Computed values

the reaction CH3CCH* → CH3CC* + H* on Si-terminated hexagonal MoSi2(10-11) by rev-vdW-DF2 (remark: this method missed its lab check; a much lower path may exist) -> activation energy (E_a) relative to the adsorbed reactant state 1.49 eV, saddle-point energy with respect to the gaseous reactant -1.14 eV